Calculated properties

We ran r²SCAN on the (010) face of monoclinic In₃GaPSb₃ [Cm] (11.1 Å thick film) and found that its surface formation energy is 0.5 J/m^2.
We ran r²SCAN+rVV10 on the (110) face of tetragonal V₂CoPd [P4/mmm] (3.7 Å thick film) and found that its N(E) within ~0.2 eV of EF is 1.407 states/eV per atom.
When monoclinic Fe₆IrSn [C2/m] is calculated with HSE06, the computed band gap Eg is 0.0 eV.
We ran mBEEF on the Vac_V[0] defect in α-Li₇VN₄ (48-atom host supercell, chemical potentials taken from the elemental phases) (remark: doubtful: it includes the strain energy of another functional's geometry) and found that its defect formation enthalpy ΔHf is 11.9 eV.
We ran HSE06 on the As_Ge defect (site 2 of 3) in monoclinic Ti₃Ta₃Ge₄ [C2] (1 in every 12 substituted) and found that its N(E) within ~0.4 eV of EF is 0.269 states/eV per atom.
When the (100) face of tetragonal Tl₂MnSiSe₄ [I4̄2m] (7.9 Å thick film) is calculated with HISS (remark: not the ground state), the computed band gap Eg is 1.5 eV.
We ran PBEsol on the (100) face of monoclinic CoPdNi [C2/m] (15.9 Å thick film) and found that its N(E) within ~0.2 eV of EF is 1.030 states/eV per atom, its spin polarization near EF is -70.32 % and its largest local spin magnetic moment μ_spin is 1.903 μB.
When the (110) surface of ScSbSe [P4/nmm] (13.4 Å film) is calculated with r²SCAN, the mean NN distance is 2.748 angstrom, the film thickness t from the outermost nuclear positions is 11.36 angstrom and the shortest nearest-neighbor distance is 2.575 angstrom.
When the (110) face of monoclinic Zr₆C₃O₂ [C2/m] (14.1 Å thick film) is calculated with LDA, the WF is 2.7 eV.
We ran PET-OMat-S (machine-learned potential) on orthorhombic PdNiTe [Pnma] and found that its mean atomic volume is 17 Å³/atom.
When a two-dimensional (2D) nanosheet of orthorhombic AuAsTe [Pca2₁] (2 ML) is calculated with r²SCAN+rVV10, the conduction band minimum below the vacuum level is 4.2 eV.
When the (101̄1) face of rhombohedral Fe₅Al₂ [R3̄m] (10.2 Å thick film) is calculated with HSE06, the net magnetization is 1.9 μ_B/atom.
When the (110) face of tetragonal Ti₄CuZn [P4/mmm] (4.1 Å thick film) is calculated with HSE06, the N(E) within ~0.2 eV of EF is 0.832 states/eV per atom.
When the Si_P defect (next to 4 In) in monoclinic In₂AlN₂P [Pm] (1 in every 4 substituted) is calculated with r²SCAN+SOC (remark: doubtful: it includes the strain energy of another functional's geometry), the substitution energy E_sub is 1.8 eV.
When the (001) surface of Ca3TaN3 [Cmcm] (7.6 Å film) is calculated with BLYP (remark: doubtful: it includes the strain energy of another functional's geometry), the surface formation energy is 0.8 J/m^2.
When the N_O defect in cubic Ba₂RuInO₆ [Fm3̄m] (1 in every 18 substituted) is calculated with r²SCAN+D3(BJ) (remark: not the ground state), the total spin magnetic moment of the cell is 6 μB and the largest local spin magnetic moment μ_spin is 1.737 μB.